Calculations on a (001)-oriented Ir3Co4 surface (space group I4/mmm) (12.2 Å thick layer) with r2SCAN meta-GGA yield a surface energy per unit area of 2.9 J m⁻².
With DFT-LDA, we obtain for the (101) surface of PdTl2Br2Cl4 (space group I4/mmm) (11.3 Å film) an E_vac − E_CBM of 6.0 eV.
With r2SCAN0, we obtain for a neutral Se vacancy (site 3 of 5) in Mg2Cd4SSe5 (space group Pm) (48-atom cell) (remark: doubtful: the k-points may have missed a band edge, or a crossing of bands) a computed maximum gap around the Fermi energy of 3.401 eV and a computed HOMO-LUMO gap of 3.401 eV.
With HSE06 hybrid DFT, we obtain for a Cl-for-Se substitution (site 2 of 2) in Cd3S2Se (space group R3) (on 1 of 4 sublattice sites) a computed maximum gap around the Fermi energy of 1.582 eV and a computed HOMO-LUMO gap of 0.000 eV.
Calculations on IrCo8 (space group I4/mmm) with MACE-MPA-0 (machine-learned potential) yield a formation energy per atom of 0.0 eV/atom.
Calculations on a neutral vacant Sb site (site 1 of 3) in In4Ga3Sb7 (space group R3) (28-atom simulation cell) with MS-PBEl (remark: doubtful) yield a net spin magnetic moment per cell of 0.236 μB and a maximum site-projected spin moment of 0.030 μB.
With MACE-MPA-0 (machine-learned potential), we obtain for Li2La4AgAuO4Se4 (space group I-42m) a formation energy per atom of -2.3 eV/atom.
With DFT-LDA, we obtain for a neutral Te antisite on the Se site in a sheet of ordered InTe0.5Se0.5 (36-atom simulation cell) (remark: doubtful) an E_vac − E_CBM of 4.8 eV.